Computed values

Hf6NiBi2 [P-62m]
functional: r2SCAN meta-GGA
Bi 6p PDOS per atom integrated over occupied states: 3.6
centre of gravity of the occupied Bi 6p states with respect to the Fermi energy: -3.90 eV

Ta₂Nb₃W₃ [Immm, #71]
functional: r2SCAN meta-GGA
Ta 5d PDOS per atom integrated over occupied states: 4.0
centre of gravity of the occupied Ta 5d states with respect to the Fermi energy: -1.87 eV
Nb 4d PDOS per atom integrated over occupied states: 4.3
centre of gravity of the occupied Nb 4d states with respect to the Fermi energy: -2.04 eV
W 5d PDOS per atom integrated over occupied states: 5.0
centre of gravity of the occupied W 5d states with respect to the Fermi energy: -1.96 eV

InHfS₂ [R3̄m, #166]
functional: r2SCAN meta-GGA
In 5s PDOS per atom integrated over occupied states: 1.5
centre of gravity of the occupied In 5s states with respect to the Fermi energy: -4.36 eV
In 5p PDOS per atom integrated over occupied states: 1.4
centre of gravity of the occupied In 5p states with respect to the Fermi energy: -3.11 eV
Hf 5d PDOS per atom integrated over occupied states: 2.8
S 3p PDOS per atom integrated over occupied states: 4.6

C₁₆H₁₂ClNO₃ [P1̄, #2]
functional: r2SCAN+rVV10
C 2p PDOS per atom integrated over occupied states: 2.7
barycentre of the filled part of the C 2p band referenced to the valence band edge E_v: -5.06 eV
H 1s PDOS per atom integrated over occupied states: 0.6
barycentre of the filled part of the H 1s band referenced to the valence band edge E_v: -6.05 eV
O 2p PDOS per atom integrated over occupied states: 4.6
barycentre of the filled part of the O 2p band referenced to the valence band edge E_v: -3.93 eV